Relaxed structures from a DFT study of Sn on Ga's site near the interface of amorphous Al2O3 on amorphous InGa3Zn2O8

They can include metastable forms and reference structures, such as a clean host or a free molecule. Learned potentials proposed many of the starting structures, and made any amorphous part.

A periodic cell (Al52Ga29In10O158SnZn20, charge +1), relaxed in r2SCAN:
270
Lattice="11 0 0 0 11 0 0 0 25.3497" pbc="T T T"
Ga 8.352 3.909 0.226
O 7.814 9.387 0.245
O 0.279 9.927 0.267
In 2.529 3.919 0.383
Zn 7.419 0.331 0.656
Zn 3.631 0.675 0.655
O 5.596 7.208 0.761
Ga 9.559 9.147 0.9
Ga 5.541 5.265 0.993
Ga 3.423 7.344 1.035
O 5.762 3.227 1.203
O 3.674 5.471 1.175
O 8.903 5.487 1.187
In 10.928 6.219 1.214
O 1.489 7.738 1.258
O 2.976 2.294 1.634
O 8.995 2.867 1.629
Zn 10.934 2.912 1.616
O 0.346 1.028 1.728
O 3.312 10.08 1.69
Zn 1.443 9.8 1.861
O 8.941 10.593 2.11
O 6.206 0.4 2.201
O 0.725 4.516 2.318
O 9.826 7.854 2.312
Ga 6.013 2.158 2.629
Zn 8.263 6.425 2.778
O 3.892 7.802 2.837
O 5.974 5.532 2.855
Ga 10.227 0.469 3.103
O 7.235 7.977 3.229
Zn 8.727 3.75 3.281
Ga 2.811 1.993 3.405
Ga 3.838 9.808 3.422
In 7.211 10.011 3.398
Ga 5.582 7.291 3.475
O 0.379 9.956 3.556
O 4.597 2.563 3.858
O 7.247 2.59 3.917
Zn 4.689 4.603 3.906
Ga 10.701 8.236 3.881
O 2.938 0.329 4.09
Ga 1.232 4.709 4.054
O 0.756 6.728 4.116
O 9.925 1.895 4.291
Zn 2.679 7.119 4.301
O 8.703 5.297 4.382
O 5.368 9.648 4.406
O 1.731 2.872 4.561
O 2.996 5.212 4.593
O 8.518 10.761 4.85
O 2.828 8.871 5.095
Zn 1.622 10.465 5.098
Ga 8.177 1.59 5.164
O 5.08 7.149 5.284
Ga 5.3 2.447 5.6
O 10.11 8.264 5.622
O 5.726 4.251 5.672
O 0.396 4.592 5.755
Zn 10.606 2.803 5.918
Zn 10.595 6.317 5.976
Ga 4.491 8.786 6.034
O 6.514 1.155 6.064
In 7.646 4.954 6.206
O 8.612 2.928 6.506
In 2.278 3.794 6.568
Zn 4.622 5.806 6.561
In 8.907 9.667 6.576
O 0.556 10.485 6.628
O 3.906 2.402 6.805
O 4.399 10.378 7.037
O 9.077 6.048 7.205
O 6.949 9.141 7.18
Ga 6.164 10.797 7.328
O 0.84 2.438 7.485
Ga 0.672 8.858 7.496
O 3.183 5.256 7.663
O 6.228 5.854 7.727
O 0.603 7.041 7.769
O 8.793 0.278 7.943
Zn 1.528 0.577 7.907
O 4.098 7.971 7.87
In 7.98 2.124 8.431
O 9.957 9.034 8.437
Ga 4.367 1.834 8.502
O 6.073 1.105 8.692
Zn 2.573 6.792 8.692
Sn 9.668 7.046 8.785
In 6.112 7.768 8.815
O 1.895 9.36 8.756
Ga 3.743 9.756 8.803
O 3.128 0.636 9.024
Ga 5.593 4.766 9.142
Ga 0.347 2.605 9.307
O 7.163 3.842 9.281
O 0.222 0.732 9.603
O 4.444 3.331 9.574
Ga 9.568 10.63 9.607
O 9.571 2.858 9.669
O 5.411 9.595 9.679
O 7.954 7.375 9.771
O 1.592 3.84 9.866
O 5.005 6.239 10.064
O 10.133 5.769 10.17
Zn 8.645 4.506 10.298
Zn 1.221 10.269 10.461
Zn 6.297 0.059 10.59
O 8.207 0.543 10.561
O 2.009 6.896 10.607
Ga 3.12 3.338 10.847
O 10.414 9.695 11.076
In 0.823 5.285 11.221
O 2.89 9.683 11.167
O 2.508 1.821 11.629
In 9.233 1.98 11.711
Zn 7.995 6.721 11.658
O 5.282 1.04 11.926
Ga 4.612 6.36 11.851
O 10.872 3.333 12.003
O 3.53 4.724 12.027
Ga 2.249 8.168 11.957
O 8.295 4.853 12.128
Zn 3.587 0.181 12.2
O 6.195 7.141 12.341
Ga 10.068 9.211 12.836
Ga 1.169 1.523 12.871
O 8.607 8.081 12.915
O 3.584 7.427 12.992
O 10.391 0.919 13.087
O 0.739 8.244 13.082
Ga 6.101 1.96 13.255
O 7.922 2.281 13.274
O 0.557 5.537 13.286
O 5.949 3.796 13.523
O 2.019 10.98 13.45
Ga 6.845 8.377 13.573
Al 10.976 3.936 13.686
Al 7.83 4.161 13.679
O 6.648 10.164 13.726
Zn 4.072 4.176 13.774
O 1.27 2.829 14.124
Al 0.718 6.948 14.305
O 9.506 3.891 14.621
O 9.848 9.912 14.566
O 7.569 5.626 14.754
Ga 9.717 0.749 14.861
Al 3.809 7.5 14.851
O 5.588 1.462 15.032
O 4.287 5.722 15.037
O 5.862 7.651 15.072
O 3.469 9.293 15.076
Al 2.113 10.453 15.113
O 2.152 6.751 15.238
Al 6.54 10.949 15.259
O 10.405 7.183 15.41
O 3.343 3.445 15.501
Al 5.969 5.808 15.6
Al 8.797 6.479 15.778
O 8.138 0.453 15.888
Al 1.556 2.527 15.887
Al 2.613 5.133 15.913
O 2.386 0.952 16.007
O 10.666 1.865 16.064
Al 4.871 2.724 16.145
O 8.362 8.215 16.099
Al 10.101 8.892 16.052
O 0.831 9.618 16.062
O 0.922 4.284 16.157
Al 9.889 3.557 16.433
O 5.919 4.136 16.441
O 5.852 9.862 16.453
Al 6.69 8.257 16.713
Al 4.194 9.395 16.706
O 9.069 5.158 16.947
O 8.194 2.863 17.023
O 4.163 7.678 16.994
O 6.802 6.394 17.152
Al 7.404 4.409 17.381
Al 8.083 1.209 17.514
O 4.46 1.955 17.637
O 2.767 5.33 17.645
O 3.06 10.221 17.654
O 1.709 2.534 17.812
Al 1.324 9.629 17.784
Al 2.836 1.037 17.917
O 10.315 9.095 18.071
O 10.439 3.464 18.241
Al 1.292 4.356 18.236
Al 3.027 7.002 18.169
O 6.652 0.61 18.332
O 1.553 7.964 18.255
O 6.956 8.569 18.443
O 9.49 0.78 18.486
Al 0.06 1.791 18.516
O 1.037 0.197 18.584
O 0.235 5.75 18.567
Al 7.367 6.863 18.922
Al 9.587 5.073 18.958
Al 10.889 7.439 18.952
O 7.611 4.81 19.092
O 9.114 6.889 19.073
Al 5.27 1.574 19.209
Al 9.576 10.212 19.339
Al 6.501 10.077 19.394
O 3.553 0.955 19.662
O 4.86 9.366 19.688
O 3.594 6.835 19.808
O 1.972 4.271 20.035
O 6.08 2.941 20.121
O 6.088 6.483 20.098
O 0.58 1.886 20.247
O 8.083 10.053 20.235
Al 1.091 0.15 20.479
Al 6.255 4.735 20.518
O 5.866 0.489 20.634
O 2.227 9.759 20.592
O 9.88 4.734 20.685
O 0.302 7.511 20.676
Al 5.023 7.85 20.682
Al 3.899 10.492 20.68
Al 3.037 5.501 20.796
O 10.559 10.298 20.768
Al 1.402 3.058 21.207
O 4.476 4.624 21.376
Al 6.682 1.863 21.477
Al 0.156 5.842 21.535
Al 1.843 8.159 21.539
O 6.354 8.596 21.68
O 1.915 6.257 21.928
O 3.69 8.226 21.917
Al 7.719 9.584 21.91
O 8.356 2.368 21.984
O 7.281 4.902 22.039
Al 8.966 4.234 22.147
O 2.777 2.462 22.226
O 1.107 0.396 22.281
O 0.517 3.997 22.382
O 4.026 10.963 22.484
Al 4.221 3.404 22.635
Al 10.734 10.175 22.59
O 9.205 9.07 22.739
O 5.721 2.483 22.84
O 9.901 6.05 22.787
O 7.222 0.103 22.888
Al 2.579 0.845 23.032
O 0.919 8.828 23.049
Al 8.537 1.376 23.472
Al 6.654 5.782 23.451
O 5.082 6.41 23.471
Al 4.271 7.919 23.518
Al 5.482 10.808 23.52
Al 9.328 7.483 23.552
O 10.043 0.5 23.879
O 9.329 3.806 23.953
Al 0.094 4.016 24.05
O 7.662 7.12 24.062
O 5.426 9.162 24.181
O 4.103 3.496 24.4
O 2.174 0.578 24.694
O 2.939 8.007 24.677
Al 5.768 2.644 24.755
O 6.688 4.597 24.836
Al 1.127 8.402 24.797
O 5.234 0.878 24.914
O 7.598 1.965 24.876
O 0.966 5.204 25.003
O 10.33 7.733 25.004
O 0.585 2.635 25.05
Al 6.626 8.193 25.067
Al 0.452 0.787 25.193

A periodic cell (Al52Ga29In10O158SnZn20, charge +1), relaxed in r2SCAN:
270
Lattice="11 0 0 0 11 0 0 0 25.3497" pbc="T T T"
Ga 8.349 3.901 0.24
O 7.845 9.375 0.232
O 0.266 9.908 0.274
In 2.506 3.913 0.422
Zn 7.513 0.319 0.696
Zn 3.59 0.694 0.67
O 5.617 7.207 0.782
Ga 9.57 9.095 0.92
Ga 5.534 5.242 0.959
Ga 3.41 7.345 1.007
O 5.779 3.198 1.209
O 3.675 5.477 1.165
O 8.926 5.46 1.194
In 10.959 6.19 1.242
O 1.492 7.728 1.2
O 8.953 2.836 1.648
O 0.347 0.997 1.746
O 2.983 2.308 1.672
Zn 10.904 2.879 1.689
O 3.285 10.112 1.711
Zn 1.435 9.717 1.876
O 8.961 10.556 2.133
O 6.253 0.366 2.193
O 0.76 4.471 2.34
O 9.852 7.802 2.33
Ga 6.032 2.112 2.623
O 6.004 5.506 2.805
Zn 8.297 6.426 2.793
O 3.904 7.836 2.784
Ga 10.273 0.389 3.127
O 7.249 8.002 3.16
Zn 8.653 3.74 3.282
Ga 5.603 7.289 3.297
Ga 3.849 9.873 3.428
Ga 2.827 2.039 3.45
In 7.268 10.022 3.462
O 0.366 9.845 3.574
O 4.646 2.568 3.876
Zn 4.765 4.595 3.911
O 0.947 6.723 3.898
Ga 10.718 8.085 3.945
O 7.256 2.481 3.969
O 2.888 0.368 4.109
Ga 1.253 4.82 4.085
O 10.019 1.848 4.279
Zn 2.794 7.145 4.337
O 8.72 5.274 4.362
O 5.399 9.793 4.407
O 1.746 2.946 4.59
O 3.097 5.208 4.697
O 8.624 10.708 4.926
O 2.906 8.936 5.049
O 5.105 7.239 5.143
Zn 1.587 10.413 5.065
Ga 8.33 1.562 5.201
Ga 5.526 2.489 5.559
O 5.921 4.3 5.638
O 10.072 8.026 5.64
Zn 10.755 2.874 5.836
O 0.518 4.694 5.842
Ga 4.573 8.867 5.96
O 6.697 1.203 6.175
In 7.83 5.029 6.277
Zn 4.804 5.874 6.397
O 8.797 2.906 6.5
In 2.463 3.86 6.525
Zn 10.742 6.324 6.559
O 0.548 10.342 6.629
O 4.084 2.446 6.741
In 9.15 9.622 6.651
O 4.55 10.445 7.001
O 7.147 9.18 7.269
O 0.987 2.439 7.439
O 1.357 7.036 7.436
Ga 6.321 10.807 7.366
O 9.191 5.873 7.595
Ga 0.951 8.76 7.596
O 6.309 6.049 7.655
Zn 1.556 0.569 7.753
O 3.662 5.091 7.758
O 4.189 8.054 7.792
O 8.924 0.26 8.09
Ga 4.481 1.92 8.45
In 8.029 2.178 8.432
O 10.216 8.868 8.382
O 6.14 1.123 8.724
Zn 2.875 6.702 8.71
Ga 3.87 9.798 8.692
In 6.146 7.833 8.774
O 2.019 9.595 8.798
O 3.183 0.752 8.914
Ga 5.418 4.836 8.911
O 7.105 3.971 8.961
Ga 0.39 2.725 9.198
Zn 8.787 4.971 9.25
O 9.652 3.161 9.53
O 0.276 0.889 9.745
O 4.539 3.288 9.675
O 5.48 9.673 9.665
Ga 9.615 0.004 9.814
O 1.642 3.922 9.826
Sn 9.59 7.81 9.867
O 4.838 6.294 9.973
O 7.733 7.287 10.031
Zn 1.926 0.052 10.362
O 10.072 6.03 10.444
Zn 6.3 0.217 10.582
O 8.207 0.989 10.588
O 1.982 6.962 10.572
Ga 3.117 3.298 10.823
O 9.867 9.496 10.981
In 0.85 5.31 11.262
O 2.997 9.775 11.267
O 2.468 1.722 11.522
In 9.169 2.561 11.706
Ga 4.462 6.347 11.782
Zn 7.823 6.252 11.814
Ga 2.185 8.283 11.881
O 3.491 4.673 12.034
O 5.304 1.006 12.052
O 0.016 3.484 12.095
O 8.188 4.412 12.13
O 6.09 6.897 12.431
Zn 3.669 0.131 12.513
O 10.284 0.994 12.812
Ga 1.059 1.522 12.775
O 3.487 7.458 12.947
O 8.52 7.869 12.903
Ga 9.881 9.138 12.885
O 0.626 8.318 12.989
O 0.654 5.63 13.322
Ga 6.177 1.844 13.399
O 1.958 0.01 13.469
Ga 6.765 8.253 13.546
O 8.025 2.087 13.621
O 5.979 3.661 13.646
Zn 4.097 4.11 13.763
Al 7.826 4.06 13.835
O 6.596 10.046 13.77
Al 0.171 4.04 13.896
O 1.39 2.748 14.041
Al 0.713 7.063 14.291
O 9.719 10.014 14.478
Ga 9.45 0.928 14.601
O 9.529 3.988 14.592
O 7.514 5.607 14.762
Al 3.764 7.504 14.802
O 4.219 5.703 14.985
O 5.525 1.355 15.113
O 5.785 7.615 15.078
O 3.413 9.304 15.074
Al 2.039 10.466 15.122
O 2.118 6.824 15.267
O 10.347 7.277 15.344
Al 6.495 10.844 15.315
O 3.322 3.432 15.512
Al 5.894 5.788 15.604
Al 8.782 6.489 15.737
Al 1.526 2.501 15.817
O 0.851 4.295 15.823
Al 2.555 5.138 15.847
O 8.081 0.373 15.92
O 10.57 1.897 15.884
O 2.345 0.941 16.033
Al 9.984 8.989 15.995
O 0.729 9.643 16.028
O 8.285 8.214 16.077
Al 4.827 2.696 16.164
Al 9.84 3.551 16.385
O 5.862 4.126 16.457
O 5.776 9.802 16.512
Al 6.621 8.212 16.738
Al 4.111 9.357 16.725
O 9.039 5.174 16.925
O 8.149 2.868 16.963
O 4.112 7.642 17.005
O 6.742 6.37 17.161
Al 7.368 4.421 17.367
Al 8.041 1.208 17.487
O 2.649 5.302 17.593
O 4.396 1.954 17.663
O 2.973 10.197 17.651
O 1.638 2.576 17.753
Al 1.225 9.629 17.76
Al 2.775 1.027 17.911
Al 2.943 6.974 18.143
O 10.261 9.126 18.072
O 10.413 3.474 18.187
O 1.482 7.962 18.225
O 6.614 0.617 18.334
Al 1.288 4.338 18.356
O 9.45 0.819 18.483
Al 0.014 1.806 18.523
O 6.93 8.541 18.462
O 0.993 0.22 18.567
O 0.214 5.732 18.585
Al 9.553 5.064 18.949
Al 7.336 6.839 18.931
Al 10.843 7.439 18.945
O 7.596 4.79 19.084
O 9.086 6.875 19.064
Al 5.221 1.567 19.218
Al 9.54 10.247 19.339
Al 6.463 10.068 19.383
O 3.482 0.947 19.669
O 4.814 9.358 19.658
O 3.542 6.8 19.773
O 6.046 2.923 20.135
O 1.976 4.245 20.073
O 6.045 6.449 20.088
O 0.566 1.906 20.236
O 8.047 10.079 20.227
Al 1.081 0.157 20.468
Al 6.228 4.711 20.532
O 5.798 0.472 20.63
Al 4.992 7.837 20.641
O 2.197 9.748 20.59
O 9.866 4.713 20.674
O 0.27 7.509 20.668
Al 3.874 10.485 20.678
Al 3.023 5.503 20.827
O 10.535 10.324 20.759
Al 1.385 3.035 21.251
O 4.455 4.62 21.405
Al 6.652 1.828 21.489
Al 0.119 5.842 21.532
Al 1.812 8.157 21.531
O 6.333 8.582 21.63
O 1.874 6.253 21.929
O 3.674 8.187 21.89
Al 7.69 9.575 21.896
O 8.332 2.356 21.981
O 7.266 4.891 22.037
Al 8.954 4.223 22.15
O 1.092 0.413 22.266
O 2.767 2.457 22.257
O 0.48 3.979 22.399
O 3.998 10.933 22.49
Al 10.711 10.185 22.583
Al 4.207 3.403 22.671
O 9.182 9.067 22.721
O 9.858 6.046 22.768
O 7.187 0.106 22.86
O 5.701 2.47 22.852
Al 2.563 0.829 23.043
O 0.898 8.835 23.035
Al 8.521 1.365 23.468
Al 6.648 5.774 23.453
O 5.074 6.397 23.491
Al 4.277 7.916 23.494
Al 5.457 10.806 23.534
Al 9.314 7.483 23.55
O 10.027 0.488 23.873
O 9.309 3.792 23.958
Al 0.076 3.985 24.076
O 7.649 7.117 24.057
O 5.442 9.149 24.163
O 4.097 3.497 24.433
O 2.944 8.024 24.647
O 2.146 0.571 24.699
Al 5.756 2.611 24.771
O 6.687 4.587 24.837
Al 1.116 8.395 24.78
O 5.181 0.872 24.913
O 7.585 1.93 24.878
O 0.96 5.184 25.004
O 10.327 7.709 24.995
O 0.546 2.616 25.092
Al 6.636 8.195 25.077
Al 0.433 0.768 25.222

A periodic cell (Al52Ga29In10O158SnZn20, charge +1), relaxed in r2SCAN:
270
Lattice="11 0 0 0 11 0 0 0 25.3497" pbc="T T T"
O 7.841 9.38 0.235
Ga 8.346 3.91 0.272
O 0.25 9.917 0.265
In 2.506 3.932 0.418
Zn 7.504 0.321 0.7
Zn 3.58 0.731 0.675
O 5.711 7.215 0.889
Ga 9.561 9.1 0.929
Ga 5.544 5.245 0.965
Ga 3.324 7.347 1.025
O 5.765 3.203 1.21
O 3.682 5.504 1.151
In 10.926 6.191 1.247
O 1.448 7.742 1.211
O 8.898 5.469 1.267
O 0.331 0.998 1.75
O 2.965 2.341 1.681
O 8.942 2.864 1.696
Zn 10.9 2.887 1.715
O 3.271 10.141 1.702
Zn 1.419 9.786 1.867
O 8.953 10.565 2.13
O 6.254 0.394 2.201
O 9.85 7.812 2.349
O 0.733 4.495 2.37
Ga 6.039 2.139 2.635
O 6.019 5.487 2.816
O 3.885 7.865 2.756
Zn 8.315 6.451 2.889
Ga 10.248 0.404 3.141
Ga 5.608 7.299 3.167
O 7.26 8.017 3.238
Zn 8.643 3.808 3.325
Ga 3.846 9.902 3.415
Ga 2.84 2.087 3.464
In 7.262 10.042 3.464
O 0.363 9.871 3.572
O 4.656 2.597 3.891
O 0.984 6.751 3.93
Ga 10.753 8.106 3.94
O 7.252 2.523 3.989
Zn 4.794 4.627 3.962
O 2.901 0.407 4.091
Ga 1.255 4.85 4.107
O 10.029 1.882 4.282
Zn 2.845 7.162 4.358
O 5.393 9.844 4.4
O 8.723 5.305 4.487
O 1.738 2.967 4.611
O 3.099 5.207 4.717
O 8.641 10.757 4.892
O 2.906 8.977 5.042
Zn 1.601 10.467 5.039
O 5.053 7.261 5.067
Ga 8.347 1.615 5.206
Ga 5.55 2.517 5.572
O 10.079 8.035 5.631
O 5.938 4.324 5.679
Zn 10.791 2.877 5.837
O 0.512 4.719 5.871
Ga 4.589 8.894 5.932
O 6.736 1.24 6.201
In 7.841 5.053 6.426
Zn 4.822 5.934 6.374
O 8.832 2.965 6.52
In 2.482 3.874 6.539
Zn 10.74 6.348 6.543
In 9.163 9.662 6.602
O 0.558 10.387 6.587
O 4.098 2.456 6.747
O 4.583 10.467 6.99
O 7.171 9.186 7.259
O 1.003 2.448 7.443
Ga 6.353 10.817 7.368
O 1.341 7.061 7.453
Ga 0.973 8.8 7.536
O 6.332 6.111 7.628
Zn 1.582 0.581 7.742
O 3.692 5.123 7.743
O 9.26 6.099 7.847
O 4.201 8.07 7.766
O 8.931 0.263 8.053
O 10.249 8.969 8.335
In 8.053 2.147 8.423
Ga 4.507 1.925 8.452
O 6.159 1.126 8.734
Zn 2.88 6.727 8.706
O 2.04 9.623 8.743
Ga 3.885 9.825 8.669
O 7.13 4 8.784
In 6.133 7.859 8.798
O 3.202 0.768 8.917
Ga 5.406 4.858 8.867
Ga 0.402 2.687 9.212
Zn 8.778 4.889 9.406
O 9.658 3.127 9.528
Sn 9.542 7.619 9.521
O 0.269 0.847 9.724
O 4.568 3.307 9.665
O 5.474 9.689 9.664
O 1.647 3.905 9.816
Ga 9.629 10.874 9.772
O 4.84 6.3 9.951
O 7.699 7.308 10.046
Zn 1.924 0.035 10.347
O 1.987 6.932 10.547
Zn 6.337 0.2 10.589
O 8.242 0.925 10.561
O 10.007 6.031 10.556
Ga 3.132 3.291 10.811
O 9.823 9.333 10.867
In 0.835 5.301 11.245
O 2.986 9.748 11.24
O 2.48 1.71 11.501
In 9.183 2.493 11.705
Ga 4.482 6.325 11.772
Zn 7.898 6.269 11.816
Ga 2.178 8.253 11.858
O 5.312 0.985 12.039
O 3.514 4.655 12.022
O 0.012 3.466 12.071
O 8.165 4.365 12.072
O 6.107 6.855 12.423
Zn 3.684 0.091 12.488
O 10.313 0.972 12.793
Ga 1.085 1.498 12.764
Ga 9.863 9.059 12.761
O 3.493 7.441 12.927
O 8.512 7.803 12.969
O 0.631 8.287 12.965
O 0.677 5.598 13.308
Ga 6.178 1.812 13.396
Ga 6.756 8.22 13.542
O 1.982 10.99 13.457
O 8.031 2.045 13.6
O 5.982 3.628 13.639
Al 7.821 4.041 13.796
Zn 4.099 4.086 13.756
O 6.57 10.016 13.76
Al 0.17 4.013 13.87
O 1.396 2.732 14.027
Al 0.715 7.037 14.267
O 9.706 9.967 14.374
Ga 9.459 0.878 14.567
O 9.525 3.973 14.56
O 7.504 5.574 14.749
Al 3.759 7.479 14.782
O 4.214 5.679 14.976
O 5.534 1.332 15.115
O 5.774 7.591 15.071
O 3.395 9.272 15.071
Al 2.03 10.444 15.112
O 2.115 6.802 15.255
O 10.345 7.248 15.316
Al 6.495 10.813 15.307
O 3.32 3.409 15.506
Al 5.888 5.763 15.597
Al 8.778 6.464 15.709
Al 1.519 2.479 15.806
O 0.841 4.269 15.814
Al 2.548 5.116 15.838
O 8.097 0.321 15.907
O 10.564 1.872 15.854
Al 9.962 8.97 15.893
O 2.336 0.918 16.025
O 0.69 9.643 16.011
O 8.281 8.194 16.058
Al 4.825 2.673 16.16
Al 9.84 3.53 16.361
O 5.857 4.104 16.456
O 5.764 9.781 16.506
Al 6.613 8.191 16.726
Al 4.097 9.33 16.719
O 8.149 2.841 16.941
O 9.038 5.153 16.905
O 4.118 7.619 17.011
O 6.742 6.352 17.15
Al 7.371 4.396 17.353
Al 8.05 1.181 17.467
O 2.642 5.282 17.586
O 2.953 10.169 17.641
O 4.389 1.929 17.657
O 1.631 2.557 17.747
Al 1.188 9.608 17.75
Al 2.765 1 17.905
Al 2.938 6.956 18.138
O 10.274 9.109 18.11
O 10.405 3.454 18.177
O 1.478 7.939 18.204
O 6.617 0.606 18.324
Al 1.285 4.318 18.354
O 6.928 8.528 18.448
O 9.447 0.8 18.483
Al 0.01 1.79 18.527
O 0.992 0.205 18.569
O 0.212 5.712 18.595
Al 9.549 5.044 18.944
Al 7.333 6.824 18.914
Al 10.837 7.428 18.936
O 7.591 4.769 19.073
O 9.081 6.852 19.054
Al 5.217 1.557 19.212
Al 9.536 10.229 19.348
Al 6.465 10.058 19.363
O 3.48 0.93 19.666
O 4.824 9.347 19.675
O 3.534 6.789 19.773
O 6.028 2.921 20.139
O 1.976 4.229 20.075
O 6.046 6.442 20.081
O 0.565 1.894 20.237
O 8.035 10.052 20.231
Al 1.081 0.144 20.469
Al 6.228 4.707 20.529
O 5.8 0.47 20.627
Al 4.989 7.823 20.649
O 2.202 9.736 20.603
O 9.854 4.702 20.676
O 0.265 7.505 20.661
Al 3.877 10.48 20.682
Al 3.014 5.495 20.828
O 10.528 10.327 20.769
Al 1.375 3.025 21.257
O 4.454 4.637 21.427
Al 6.641 1.83 21.491
Al 0.105 5.842 21.518
Al 1.805 8.144 21.534
O 6.32 8.549 21.671
O 1.858 6.237 21.928
O 3.67 8.149 21.906
Al 7.673 9.56 21.902
O 8.32 2.357 21.997
O 7.256 4.895 22.043
Al 8.948 4.226 22.163
O 1.094 0.405 22.27
O 2.766 2.452 22.259
O 0.462 3.961 22.407
O 3.998 10.921 22.5
Al 10.704 10.186 22.585
Al 4.202 3.403 22.675
O 9.173 9.069 22.725
O 9.854 6.05 22.761
O 7.174 0.093 22.87
O 5.697 2.471 22.858
Al 2.562 0.825 23.047
O 0.885 8.827 23.037
Al 8.503 1.35 23.472
Al 6.647 5.772 23.467
Al 9.31 7.484 23.547
Al 4.269 7.915 23.517
O 5.077 6.404 23.598
Al 5.45 10.794 23.554
O 10.02 0.495 23.871
O 9.297 3.827 23.985
Al 0.065 3.993 24.085
O 7.653 7.112 24.065
O 5.43 9.141 24.2
O 4.092 3.499 24.436
O 2.134 0.591 24.705
O 2.924 8.03 24.662
Al 5.756 2.614 24.776
O 6.693 4.583 24.849
Al 1.091 8.402 24.784
O 5.175 0.877 24.92
O 7.587 1.929 24.889
O 0.951 5.194 25.015
O 10.309 7.708 25.003
O 0.526 2.629 25.11
Al 6.643 8.184 25.094
Al 0.417 0.783 25.219
